crystal, space group, method, absorption of a small sphere in water (400 to 700 nm) [μm²/μm³], absorption of a small sphere in water (700 to 1350 nm) [μm²/μm³]
FeCuAl2, P4/mmm, DFT-r2SCAN, 16, 6.6
tetragonal NbPt14Zn, "P4/mmm, tetragonal", DFT-r2SCAN, 10, 2.7
hexagonal Zr5Pb3S, "P6_3/mcm, hexagonal", DFT-r2SCAN, 13, 5.4
Ag3Sb, Pmmn, DFT-r2SCAN, 12, 4.1
hexagonal Rh6ZnAs4, "P-6m2, hexagonal", DFT-r2SCAN, 12, 5.2
cubic Sc3MgC, "Pm-3m, cubic", DFT-r2SCAN, 14, 5.1
rhombohedral Ni3Zn4, "R-3m, rhombohedral", DFT-r2SCAN, 22, 4.6
tetragonal Ba2Pd4Zn3In, "P-4m2, tetragonal", DFT-r2SCAN, 28, 5.4
La3Ga3Ge2, Cmcm, DFT-r2SCAN, 13, 6.4
full-Heusler LuNi2Sn, -, DFT-r2SCAN, 20, 5.7
hexagonal HfPtIn, "P-62c, hexagonal", DFT-r2SCAN, 12, 3.1
orthorhombic Sc3ZnC4, "Immm, orthorhombic", DFT-r2SCAN, 19, 8.2